| Crystal | Space group | Theory | Result |
|---|---|---|---|
| K2Li2NpSe4 | C2/m | r²SCAN+rVV10 | atomic volume 26 A^3/atom |
| Tl2TmNpSe4 | P2/m | r²SCAN+rVV10 | hole effective mass along the b axis 0.25 mₑ |